First-principles data

Task: estimate the r²SCAN result for KNb(PO4)2 (C2/m, no. 12).
Answer: G-modulus 20 GPa and E 50 GPa

Q: What does r2SCAN+rVV10 give for Ca3N2 (Ia-3)?
A: The computed electronic band gap is 1.50 eV.
Measurements on it find a band gap of 1.55 eV (α, anti-bixbyite).